According to r²SCAN, Zn impurity at the Σ7 (321)[-111] symmetric tilt grain boundary of face-centered cubic Cu (most stable site, one solute atom per 0.96 nm²) has a nearest Cu neighbour distance from the Zn solute of 2.49 Å, a q_Bader of the Zn solute of 0.31 e and a Voronoi cell volume of the Zn solute of 13.5 Å³.